Formula, Symmetry, Case, Functional, Remark, Surface energy [J/m²]
TaAs2, I4/mmm, "(110) surface, 9.6 Å film", HSE06, doubtful: it includes the strain energy of another functional's geometry, 0.7
RuRh2 (001) surface, I4/mmm, 5.7 Å thick layer, HSE06, doubtful: it includes the strain energy of another functional's geometry, 2.5
Ti4FeNi (101) surface, P4/mmm, 11.3 Å thick layer, r²SCAN, -, 2.5
CsBrF6, R-3m, "(11-20) surface, 11.5 Å film", PBEsol, -, 0.1